Computed values

Ti4VRh3 (space group I4/mmm); DFT (r2SCAN); electron phonon coupling lambda 0.16; three lowest branches share of lambda 22 %; superconducting temperature 0.00 K; superconducting temperature anisotropic 0.00 K; Sommerfeld coefficient with phonon enhancement 6.9 mJ/(K² mol of formula units); states of both spins at Fermi level 0.32 per eV per atom